DFT results

HSE06 on r2SCAN geometries gives a Zn atom (bonded to 4 O; 3.85 Å from the defect) at interstitial H (charge +1; as a hydroxyl; nearest metals Zn at 2.4 Å, Zn at 2.5 Å, In at 2.7 Å, Ga at 2.7 Å and Zn at 2.8 Å) in InGaZnO4 quenched into the amorphous state at 3 K ps⁻¹ (remark: such values missed their lab check; a learned potential made the glass; includes a lasting rearrangement of the glass) a zinc-67 quadrupolar coupling C_Q of 14.5 MHz.